harmonic transition-state theory on rev-vdW-DF2 gives the breakup of surface-bound SiI3OC(CH3)(CHC(CH3)(O)) into surface-bound acac and SiI3 fragments on the PtSi(011) slab terminated by silicon (bulk cell edges b < a < c) (acac: acetylacetonate) (remark: this method missed its lab check on barriers; only an estimate, as no saddle converged) a log10 γ at 300 °C, γ = reaction probability per gas-surface collision of 0.0.
harmonic transition-state theory on rev-vdW-DF2 predicts that the reaction Ru(C6H6)(tmm)* → Ru(CH2C(CH)CH2)(C6H6)* + H* on Ru(0001) precovered with 12.6 O per nm² (1.59 nm² cell, tmm: trimethylenemethane) (remark: this method missed its lab check on clean surfaces' barriers; the barrier may be too low, as DFT didn't follow the whole path; any barrier to entering the layer is left out) has a log10 of the unblocked reaction probability per gas-surface encounter at 300 °C (no blocking by the layer) of -4.9.
harmonic transition-state theory on optB88-vdW//rev-vdW-DF2 predicts that the reaction N2* → 2 N* on Si-terminated tetragonal MoSi2(112) precovered with 9.7 N per nm² (1.24 nm² cell) (remark: the same calculation in rev-vdW-DF2 missed its lab check on clean surfaces' barriers; the layer has a lower arrangement that the search missed; the surface itself rearranges; may include a further rebuilding of the surface) has a log10 of the unblocked reaction probability per gas-surface encounter at 300 °C (no blocking by the layer) of -9.2.
harmonic transition-state theory on r2SCAN+rVV10//rev-vdW-DF2 predicts that the reaction MoH2Cp2* → MoHCp2* + H* on Mo(110) precovered with 1.1 (Cp) per nm² (1.75 nm² cell) (remark: the same calculation in rev-vdW-DF2 missed its lab check on clean surfaces' barriers; the barrier may be far too high, as the path may not begin at the reactant's lowest pose; only an estimate, as no saddle converged; may be too fast, as any rise to the separated fragments isn't counted) has a log10 of the unblocked reaction probability per gas-surface encounter at 300 °C (no blocking by the layer) of 0.0.
harmonic transition-state theory on r2SCAN+rVV10//rev-vdW-DF2 predicts that the reaction Rh(cod)(Cp)* → Rh(cyclo[CH2CH2CHCHCH2CHCHCH])(Cp)* + H* on Rh(111) precovered with 7.6 O per nm² (1.57 nm² cell, cod: 1,5-cyclooctadiene) (remark: the same calculation in rev-vdW-DF2 missed its lab check on clean surfaces' barriers; the layer rearranges into a higher form than its reference, and a lower one may exist; the search may have missed a lower arrangement of the layer; any barrier to entering the layer is left out; the slab's lower magnetic state isn't used; may be too fast, as any rise to the separated fragments isn't counted) has a log10 of the unblocked reaction probability per gas-surface encounter at 300 °C (no blocking by the layer) of 0.0.
harmonic transition-state theory on optB88-vdW//rev-vdW-DF2 gives the reaction Al(CH3)3* → Al(CH3)2* + CH3* on Al-terminated θ-CuAl2(001) precovered with 1.6 hfac per nm² (1.83 nm² cell, hfac: hexafluoroacetylacetonate) (remark: the same calculation in rev-vdW-DF2 missed its lab check on clean surfaces' barriers; the barrier may be far too high, as the path may not begin at the reactant's lowest pose; the surface itself rearranges; the layer rearranges into a higher form than its reference, and a lower one may exist; may be too fast, as any rise to the separated fragments isn't counted) a log10 of the unblocked reaction probability per gas-surface encounter at 300 °C (no blocking by the layer) of -1.7.
harmonic transition-state theory on rev-vdW-DF2 gives the reaction N2H4* → 2 NH2* on Ir(111) precovered with 1.9 (MeCp) per nm² (1.61 nm² cell) (remark: this method missed its lab check on clean surfaces' barriers; any barrier to entering the layer is left out) a log10 of the unblocked reaction probability per gas-surface encounter at 300 °C (no blocking by the layer) of 0.0.
harmonic transition-state theory on rev-vdW-DF2 predicts that the reaction Al(CH3CH(CH2)CH3)3* → Al(CH3CH(CH2)CH3)2* + CH3CH(CH2)CH3* on Al/Ni-terminated NiAl(110) precovered with 3.0 (Cp) per nm² (1.64 nm² cell) (remark: this method missed its lab check on clean surfaces' barriers; the barrier may be too high, as the path starts above the reactants' lowest state; the saddle has no imaginary mode on a rigid slab; may be too fast, as any rise to the separated fragments isn't counted) has a log10 of the unblocked reaction probability per gas-surface encounter at 300 °C (no blocking by the layer) of -15.5.
harmonic transition-state theory on rev-vdW-DF2 predicts that *Al(CH3)3 → *Al(CH3)2 + *CH3 on Al3Sc(111) (Al/Sc-terminated, Sc precoverage 10.3 nm⁻²) (1.16 nm² cell) (remark: this method missed its lab check on clean surfaces' barriers; the barrier may be too high, as the path starts above the reactants' lowest state; may be too fast, as any rise to the separated fragments isn't counted) has a log10 γ at 300 °C, γ = reaction probability per gas-surface collision of 0.0.
harmonic transition-state theory on RPBE//rev-vdW-DF2 predicts that the reaction AlH2(acac)* → AlH(acac)* + H* on Al/Ir-terminated IrAl(110) (acac: acetylacetonate) has a log10 γ at 300 °C, γ = reaction probability per gas-surface collision of 0.0.
harmonic transition-state theory on RPBE//rev-vdW-DF2 gives the reaction Si3H8* → SiH3SiHSiH3* + H* on Ru/Si-terminated CsCl-type RuSi(110) precovered with 1.2 dmbd per nm² (1.7 nm² cell, dmbd: 2,3-dimethylbutadiene) (remark: the surface itself rearranges) a log10 of the unblocked reaction probability per gas-surface encounter at 300 °C (no blocking by the layer) of 0.0.
harmonic transition-state theory on RPBE//rev-vdW-DF2 predicts that the reaction SiCl2I2* → SiClI2* + Cl* on Si-terminated MnP-type RhSi(011) (axes b < a < c) (remark: a reactant or product has no intact minimum; further bonds break past the saddle) has a log10 γ at 300 °C, γ = reaction probability per gas-surface collision of -9.8.